First-principles data

At the the mean of r²SCAN and BEEF-vdW level, an O adlayer on a monolayer Sc film on Zr(0001) under an imposed strain of -1.6% shows an O adsorption energy at 1/4 ML coverage of -6.08 eV and a surface–subsurface layer swap energy with adsorbed O of 0.48 eV atom⁻¹.